Computed values

## tetragonal HS [#92]
HSE03 results
computed E_gap: 4.49 eV

## Ta3Se2S4, sheet
GGA-PBE results
DOS within ~0.2 eV of EF: 0.766 states/eV per atom
average two-dimensional elastic modulus E2D: 98.64 N/m